First-principles data

We ran rev-vdW-DF2 on the band of the Al-O stretch of OH bonded to two Al (one mode per cell) at the reacting site before the step O-HfCl3* + H2O → O-HfCl2(OH)* + HCl (earlier: HfCl4 binds at O-H and loses Cl as HCl) on hydroxyl-terminated α-Al₂O₃(0001) (15.3 μ-OH/nm²) (simulation cell of 1.4 nm²) and found that its d_avg of the bonds involved in the stretching mode is 1.813 Å.
When the band of the Mo-Cl stretch of Cl bonded to Mo (mixed with the skeletal bend at Mo bonded to Cl, two O and S; one mode per cell) at the reacting site after the step S-H* + MoO2Cl2 → S-MoO2Cl* + HCl on Ge(100)-(2×1), with one SH and one H on each dimer, and every SH on the same side of the row (1.3 nm² cell) is calculated with rev-vdW-DF2 (remark: the product may have lower forms), the d_avg of the bonds involved in the stretching mode is 2.286 Å.
We ran r²SCAN+rVV10 on the band of the antisymmetric C-H stretch of CH3 bonded to N (the 2nd highest in wavenumber of 3 such; 8 modes per cell) at the reacting site after the step Hf(NMe2)4 → Hf(NMe2)3* + NMe2* on clean Ir(111) (simulation cell of 1.0 nm²) (remark: the product may have lower forms) and found that its d_avg of the bonds involved in the stretching mode is 1.097 Å and its Cartesian harmonic force constant k coupling the two atoms along their bond is 28.5 eV/Å².
When the band of the Si-O stretch of OH bonded to Si (one mode per cell) at the reacting site after the step O-H* + MoO2Cl2 → O-MoO2Cl* + HCl on Si(100)-(2×1), with one OH and one H on each dimer, and every OH on the same side of the row (1.2 nm² cell) is calculated with PBEsol (remark: the product may have lower forms), the d_avg of the bonds involved in the stretching mode is 1.690 Å.
When the band of the antisymmetric C-H stretch of CH3 bonded to C (6 modes per cell) at the reacting site after the step O-H* + Hf(OEt)4 → O-Hf(OEt)3* + EtOH on (101)-oriented alpha-cristobalite SiO₂ with 4.9 Q3 Si-OH surface sites per nm² (simulation cell of 1.6 nm²) is calculated with PBEsol (remark: the product may have lower forms), the d_avg of the bonds involved in the stretching mode is 1.103 Å.
We ran rev-vdW-DF2 on the band of the N-H stretch of hydrogen-bonded NH bonded to Mo and Si (one mode per cell) at the reacting site after the step N-H* + Mo(NtBu)2(NMe2)2 → N-Mo(NtBu)2(NMe2)* + HNMe2 on β-Si3N4(0001) with 6.0 NH2 and 6.0 NH per nm² (1.5 nm² cell) (remark: the product may have lower forms) and found that its d_avg of the bonds involved in the stretching mode is 1.036 Å.
When the band of the Zn-O stretch of O bonded to Ga, In and Zn (mixed with the In-O stretch of O bonded to Ga, In and Zn; skeletal bend at Ga bonded to five O; one mode per cell) at the reacting site after the step O-H* + ZnEt2 → O-ZnEt* + C2H6 on amorphous InGaZnO₄ with a surface OH density of 6.9 nm⁻² (simulation cell of 1.2 nm²) is calculated with rev-vdW-DF2 (remark: one small patch, and a learned potential made the glass; the product may have lower forms), the d_avg of the bonds involved in the stretching mode is 1.882 Å.
We ran PBEsol on the band of the antisymmetric Ti-Cl stretch of Cl bonded to Ru and Ti (one mode per cell) at the reacting site before the step TiCl2* → TiCl* + Cl* (earlier: TiCl4 dissociates at its bond to Cl, then the fragment gives Cl to the face) on clean Ru(0001) (simulation cell of 1.0 nm²) and found that its d_avg of the bonds involved in the stretching mode is 2.319 Å.
When the band of the antisymmetric C-H stretch of CH3 bonded to N (the 2nd highest in wavenumber of 3 such; 12 modes per cell) at the reacting site after the step Hf(NMe2)4 → Hf(NMe2)3* + NMe2* on bare GaN(101̄0) surface with no adsorbates (simulation cell of 1.0 nm²) is calculated with PBEsol (remark: the product may have lower forms), the d_avg of the bonds involved in the stretching mode is 1.109 Å.
We ran PBEsol on the band of the Hf-N stretch of NH bonded to two Hf and Mo (mixed with the antisymmetric Hf-O stretch of OH bonded to two Hf; bend of OH bonded to two Hf and Mo; one mode per cell) at the reacting site after the step N-H* + MoO2Cl2 → N-MoO2Cl* + HCl on aminated m-HfO₂(001) carrying 3.8 μ2-NH₂ and 3.8 μ2-OH per nm² (simulation cell of 1.1 nm²) (remark: the product may have lower forms) and found that its d_avg of the bonds involved in the stretching mode is 2.157 Å.
We ran PBEsol on the band of the antisymmetric Si-C stretch of CH3 bonded to Si (mixed with the rock of CH3 bonded to Si; one mode per cell) at the reacting site after the step S-H* + SiMe3(NMe2) → S-SiMe3* + HNMe2 on ZB ZnS(110) at a coverage of 1 H₂S per top-layer Zn (2/3 as H₂S*, 1/3 as SH* + H*) (simulation cell of 1.2 nm²) (remark: the product may have lower forms) and found that its d_avg of the bonds involved in the stretching mode is 1.861 Å.